HF-mediated Si–Ge bond scission in the SiGe model cluster Si(GeH3)(OH)2-GeH3 in water (associative pathway, 3 additional explicit waters, etchant concentration 1 mol/L) was studied in ωB97M-V/C-PCM//B3LYP-D4 (remark: this method missed its lab check; the vibrations don't confirm a saddle), where its Gibbs free energy of TS2 (Si–Ge bond cleavage) relative to the separated reactants at 25 °C equals 56.9 kJ mol⁻¹.
the CsCl-type NiAl(110) / Ta-terminated rock-salt TaN(111) (11 atomic planes) / CsCl-type NiAl(110) junction (stacking sequence from the bottom, 8:11:8 surface-cell match, coherency strain at most 2.4%, relative azimuthal rotation of close-packed rows between neighbours 8° then 8°) was studied in DFT (r2SCAN) (remark: this method missed its lab check; an idealized interface; a layer is distorted or partly rebuilt; a lower structure may exist), where its work of adhesion between the TaN and the upper NiAl equals 4.05 J m⁻².
oxygen vacancy near the a-Al2O3/a-In3GaZn2O8 interface (4.2 Å into the amorphous In3GaZn2O8 from interface 2, site bonded to 3 In, EF at the VBM of amorphous In3GaZn2O8, vs. O2 molecules) was studied in HISS (remark: one site in one model; not checked against measurements), where its defect formation energy E_f for q = +1 equals 1.41 eV and its defect formation energy E_f for q = 0 equals 3.90 eV.
Within hybrid DFT (HSE06), amorphous indium gallium oxide (In:Ga = 2:1 in atomic ratio) with interstitial hydrogen (180-atom model no. 4) (remark: a learned potential made the glass; the activation energy is too high, to judge by measurements) is found to have an Em (long-range, from the deepest site), q = +1 of 1.28 eV.
Within r²SCAN+rVV10, RuCp2 adsorbed on amorphous Si2N2O with 1.7 NH2, 3.4 OH and 3.4 NH per nm² (adsorbed without dissociation, 0.85/nm²) (remark: one small patch, and a learned potential made the glass; the surface is metastable, as it has a lower form) is found to have an energy cost of deforming the surface to its adsorbed geometry of 0.08 eV, an adsorbate deformation energy of 0.02 eV, an adsorbate-surface interaction energy relative to the deformed fragments of -0.89 eV and a ΔEc,nl on adsorption (nonlocal dispersion term) of -0.47 eV.
Within DD-PBE0 on HSE06 geometries, the (V_N + H_i) complex in β-silicon nitride (charge -3, spin 1/2, on the N site with 3 Si at a mean 1.74 Å, about Cs symmetry, nucleus: H with 1 Si at 1.57 Å, part of the defect, 1.57 Å from the atom with the most spin) is found to have a ¹H Fermi contact coupling of -12.1 MHz, a ¹H dipolar hyperfine coupling T (A∥ = a_iso + 2T) of 3.36 MHz and an atomic spin population (Voronoi partitioning) of 0.015 electrons.
Within rev-vdW-DF2, Cu(CH3C(O)CHC(CH2)O)(acac) adsorbed on Al-terminated θ-CuAl2(001) (acac: acetylacetonate) (remark: the surface itself rearranges; a bond is so stretched that an adsorbate may be little more than its pieces) is found to have a closest Cu(ads)–Al(surf) contact of 2.37 Å, a closest C(ads)–Al(surf) contact of 2.09 Å, a closest O(ads)–Al(surf) contact of 1.82 Å, a largest C-C bond length inside the adsorbate of 1.52 Å, a longest carbon-oxygen bond length in the adsorbate of 1.52 Å and a r(Cu–O) within the adsorbate of 2.09 Å.
Within optB88-vdW//r²SCAN+rVV10, the reaction [C5H7O2]* + Mo(cht)(CO)3 → [C5H7O2]Mo(cht)(CO)2* + CO (Mo(cht)(CO)3 = tricarbonyl(cycloheptatriene)molybdenum) at a full inhibitor layer of acetylacetone (enol) (bound by Hacac + OH* → C5H7O2* + H2O; 3.6 per nm²), less one molecule per cell, on non-crystalline Al2O3 with 7.2 surface OH groups per square nanometer (simulation cell cross-section 1.11 nm²) (remark: not checked against measurements; one patch of a glass that a learned potential made; the slab has a lower form) is found to have a reaction energy with the products still adsorbed, referenced to the separated reactants of 0.24 eV and an energy of the separated products relative to the separated reactants of 0.63 eV.
gaseous Se(vinyl) (name: vinylselenium) was studied in ωB97X-D3(BJ), where its energy of zero-point vibrations equals 1.140 eV, its lowest normal-mode frequency (harmonic) equals 348 cm⁻¹ and its highest ν_harm equals 3255 cm⁻¹.
Within r²SCAN+rVV10, the etch step (*O)Si(OH)3 + HCOOH(g) → *OH + Si(OCHO)(OH)3(g) (HCOOH breaking the last Si-O back bond; once the site has reacted with 2 H2O) on hydroxylated α-cristobalite SiO2(101) (4.9 OH/nm², single silanols) (supercell cross-section 1.63 nm²) (remark: this method missed its lab check on barriers) is found to have a ΔE‡ relative to the adsorbed reactants of 1.73 eV, a saddle-point energy relative to the separated-reactant asymptote of 0.85 eV, a transition-state energy relative to the adsorbed products of 1.20 eV and an overall activation energy (maximum energy rise from any state to any later state, desorption included) of 1.77 eV.
CH4 on O-precovered Mo(110) (half monolayer, threefold hollows, 2×1 periodicity) (adsorbed without dissociation, 0.89/nm²) was studied in vdW-DF2 (remark: not checked against measurements), where its electronic adsorption energy ΔE_ads, exothermic negative equals -0.17 eV.
The reaction B-N + H2O → B-OH + H-N of one molecule with one B-N bond in amorphous SiBCN network in which 8% of the atoms are hydrogen (simulation cell Si28B24N54C8H10) (one site picked for a low TS, d(B–N) = 1.45 Å, CN(attacked B) = 3 N, CN(leaving N) = 1 H + 2 B, angles to the bond at N = 104°, 118°) was studied in r²SCAN+rVV10 (remark: this method missed its lab check on reaction energies; the glass is a bond-switching model; this glass's gap and easiest reactions may be those of defects; the attacked bond doesn't fully break), where its reaction energy relative to the gas-phase molecule and the pristine glass (negative = exothermic) equals -2.17 eV.
Within DFT (r2SCAN), the O-site Cl dopant in amorphous InGaZnO (In/Ga/Zn = 2/1/2) (O site, d(O–Zn) = 2.03, 2.08 Å and d(O–In) = 2.11, 2.25 Å in the pristine structure) (remark: a learned potential made the glass; not checked against measurements; one site in one model; includes a lasting rearrangement of the glass; in a larger cell the conduction band may take its electrons) is found to have an E_CBM - E(-1/+1) of -0.99 eV.
Within LAK on r²SCAN geometries, an O atom (neighbours Zn at 1.95 Å (which has 4 O), In at 2.14 Å (6 O), In at 2.17 Å (5 O), In at 2.19 Å (6 O); 2.89 Å from the defect) at an O vacancy holding two H (charge 0; as two H on metals; the missing O was bonded to 2 In and 1 Zn; nearest metals In at 2.1 Å, In at 2.1 Å, Zn at 2.2 Å, In at 3.2 Å and Zn at 3.2 Å) in amorphous 5:1:3 indium-gallium-zinc oxide (remark: such values missed their lab check; a learned potential made the glass) is found to have a ¹⁷O NMR quadrupolar coupling parameter C_Q of -1.80 MHz and a quadrupole asymmetry parameter η of 0.59.
Within r²SCAN-D4//PBE0-D3(BJ), the gas-phase reaction Ir(allyl)(C2H4)2 + NH3 → Ir(NH2)(C2H4)2 + propene (remark: not checked against measurements) is found to have a ΔrH(298 K) of 104.9 kJ mol⁻¹.
Within DFT (r2SCAN), substitutional Al on Co sites at the Σ11 (113)[1-10] STGB in fluorite CoSi2 (solute concentration per unit boundary area: 1.07 nm⁻²) is found to have a minimum Al-Co distance of 2.50 Å, a minimum Al-Si distance of 2.51 Å and an increase in normal expansion over the pure, solute-free grain boundary of 0.08 Å.
Within HSE06 ΔSCF, a Si atom (bonded to 3 Si at 2.35 to 2.37 Å; 0.0 Å from the defect's centre; 0.6 Å into the Si from the interface) at a Si dangling bond (backed by three Si, a centre of the Pb family) (charge -1; 0.6 Å into the Si from the interface) in a stack of SiO2-covered Si(110) (remark: atoms' shifts narrowly missed their lab check; one small model of the interface; the frozen core made Si's shifts 12% too large in test molecules) is found to have a Si 2p binding energy shift with respect to the average in the interior of defect-free silicon of -1.55 eV.
Randomly distributed substitutional Si on Hf sites in cubic hafnium nitride (HfN) (Fm-3m, cubic) (Hf-site fraction 6%, overall site fraction 2.9/100) was studied in DFT (PBEsol), where its minimum Si–Si nearest-neighbor distance equals 2.87 Å, its shortest Si–Hf distance equals 2.96 Å, its shortest Si–N distance equals 1.82 Å, its minimum Hf–Hf nearest-neighbor distance equals 3.10 Å, its shortest Hf–N distance equals 2.19 Å and its minimum N–N nearest-neighbor distance equals 2.73 Å.
An ordered monolayer of the thiol C11H24S (R-SH → RS* + ½ H2, R = undecyl) on pristine (111) facet of Cu (4.55 molecules/nm², 1 per cell) was studied in r²SCAN+rVV10 on rev-vdW-DF2 geometries (remark: not checked against measurements; without the metal adatoms that real thiolates bind), where its energy change per molecule on reaction of the gas with the uncoated surface (negative if energy is released) equals -2.17 eV.
Within DFT (r2SCAN), an In atom (bonded to 6 O; 2.92 Å from the defect) at interstitial H (charge -1; as H on metal; nearest metals In at 1.9 Å, In at 2.0 Å, In at 2.9 Å, In at 3.0 Å and In at 3.2 Å) in amorphous In2O3 (remark: not checked against measurements; a learned potential made the glass; usually not the lowest form at this charge; without the cell's charged background, about 0.2 eV higher per unit of positive charge; with the core hole its sign may differ) is found to have an initial-state ΔBE(In 1s) vs. the In mean in the defect-free film of -0.18 eV and an initial-state ΔBE(In 1s) vs. the same atom without the defect of 0.09 eV.
SiH2Br_ads → SiH2_ads + Br_ads on silicon-terminated NbSi2(10-12) was studied in optB88-vdW//rev-vdW-DF2 (remark: the same calculation in rev-vdW-DF2 missed its lab check; no saddle, as the path falls straight to the products), where its Ea along the proposed path (from the adsorbed reactant) equals 0.10 eV.
Within HSE06-D3(BJ)//r²SCAN+rVV10, the reaction N-H* + AlEt3 → N-AlEt2* + C2H6 (first ligand exchange) on AlN(10-10), outermost Al atoms each bonded to one NH2, outermost N atoms each bonded to one H (periodic surface cell, 0.93 nm²) (remark: not checked against measurements) is found to have a precursor-state adsorption energy before reaction (negative = bound) of -1.72 eV, an overall reaction energy, from separated reactants to separated products of -2.36 eV, a reaction energy at the most stable site found, from separated reactants to separated products of -2.80 eV, an energy of reaction from isolated reactants to adsorbed products, before any product desorbs of -2.70 eV and an energy of desorption of the gaseous product of 0.34 eV.
Within r²SCAN+rVV10, Cu adatom on free-standing graphene with a hexavacancy (one six-membered ring missing) whose 6 rim atoms are replaced by O (adsorption site, 66-atom periodic sheet) is found to have an adatom-side work function of 3.99 eV.
Within DD-RSH-CAM + a hydrogenic model with r²SCAN's band mass, a Cu_Bi center in rhombohedral bismuth telluride (R-3m, rhombohedral) (remark: spin-orbit coupling matters here, and is left out; less sure for a partly filled d or f shell; this method missed its lab check) is found to have an E(-1/0) - E_VBM of 0.00 eV, an E_CBM - E(-1/0) of 0.70 eV, an E(-2/-1) - E_VBM of 0.00 eV and an E_CBM - E(-2/-1) of 0.70 eV.
Within hybrid DFT (HSE06), Li migration by the interstitial mechanism in HfO2 (Pca21) (path: the lowest for long-range travel along one line, charge +1) (remark: not checked against measurements) is found to have a lowest eigenvalue of the saddle-point elastic dipole tensor relative to the orientation-averaged ground state (positive for lattice expansion) of -6.5 eV, an intermediate principal component of the activation elastic dipole, saddle point minus orientation-averaged ground state (positive if it expands the crystal) of 0.4 eV and a largest principal value of the saddle-point elastic dipole tensor relative to the orientationally averaged ground-state dipole tensor (positive for lattice expansion) of 6.5 eV.
the reaction Ti(N(CH3)2)3(NH3)(Cp)* → Ti(N(CH3)2)3(Cp)* + NH3* on N/Ti-terminated TiN(100) was studied in harmonic transition-state theory on r²SCAN+rVV10//rev-vdW-DF2 (remark: the same calculation in rev-vdW-DF2 missed its lab check on barriers; only an estimate, as no saddle converged), where its log10 of the forward rate constant in s⁻¹ at 200 °C equals 10.1, its log10 of the forward rate constant in s⁻¹ at 300 °C equals 10.6, its log10 of the forward rate constant in s⁻¹ at 400 °C equals 10.9 and its log10(k_rev/s⁻¹) at 300 °C, per site at unit coverages equals 9.4.
GaN:Lu (8.33 cat%), layered hexagonal structure with the layers fixed flat (epitaxial constraint: wurtzite-phase (0001), biaxial strain -3%, single quasirandom configuration, Ga44Lu4N48) was studied in DFT (LDA) (remark: not checked against measurements), where its relative energy with respect to the wurtzite film equals 635.1 meV per formula unit.
hexagonal ZrLa3Sb5 (P63/mcm, hexagonal) (geometry optimized at the r²SCAN level) was studied in LAK + Boltzmann transport with a constant relaxation time (remark: the same calculation in r2SCAN missed its lab check on Hall coefficients for a constant mean free path; without dispersion, so weakly bound layers or chains may lie too far apart; may not be converged; so anisotropic that a polycrystal's value can lie far from the mean), where its ordinary low-field Hall coefficient RH for B ∥ a at 295 K (negative for electrons) equals 10.1 ×10⁻¹⁰ m³/C, its RH (ordinary, B → 0, B ∥ c, T = 295 K, negative if electron-like) equals -0.411 ×10⁻¹⁰ m³/C and its direction-averaged initial slope dρ_H/dB of the ordinary Hall resistivity at 295 K (negative if electron-like) equals 6.57 ×10⁻¹⁰ m³/C.
wurtzite-type GaN with zinc substituted on 12.5% and zirconium on 12.5% of the cation sites (zero pressure, single Ga36Zn6Zr6N48 SQS realization, uniform (no nucleation or domain walls) switching through the layered hexagonal structure) was studied in DFT (LDA) (remark: not checked against measurements), where its energy barrier for polarization reversal equals 303.2 meV per formula unit, its ΔE(reversed − initial), same dopant site occupancy equals -4.6 meV per formula unit and its switched charge density along c divided by two (Ps) equals 125.4 μC/cm2.
polar orthorhombic (Pca21) ZrO2 with Y on 12.5% of the cation sites and W on 6.25% of the cation sites (stress-free, one quasi-random Zr26Y4W2O64 cell, single domain, axis 1 the long one and 3 along the polarization as counted from fluorite) was studied in r²SCAN+rVV10 (remark: not checked against measurements), where its d33 equals -3.3 pm/V, its d31 equals -4.4 pm/V, its d32 equals -3.1 pm/V, its d15 equals -4.1 pm/V, its d24 equals 8.4 pm/V and its effective thin-film piezoelectric constant d33,f, clamped in plane, along c equals -5.51 pm/V.
calcium-doped HfO2 in the polar Pca2_1 phase, Ca on 3.12% of cation sites with compensating V_O on 1.56% of O sites ((111)-oriented film at +2% epitaxial strain, biaxial, one Hf31CaO63 special quasirandom structure, uniform switching in which polar layers become spacers and vice versa) was studied in DFT (PBEsol) (remark: not checked against measurements), where its ΔE(reversed − initial), same dopant site occupancy equals 10.9 meV per formula unit and its switched charge density along c divided by two (Ps) equals 46.0 μC/cm2.
Within HSE06 on r²SCAN+rVV10 geometries, a cubic ZrO2 (111) slab model (space group P-43m, 3 cation layers, no substrate) (no adsorbates, symmetry imposed) (remark: not checked against measurements; keeps its phase only while its symmetry is held; the k-mesh can miss a band edge) is found to have an ionization energy of the surface with the higher vacuum level of 7.75 eV, an ionization energy of the surface with the lower vacuum level of 7.70 eV, an EEA on the high-vacuum-level side of the film of 2.41 eV, an EEA on the low-vacuum-level side of the slab of 2.36 eV and a calculated band gap (counting any surface states) of 5.34 eV.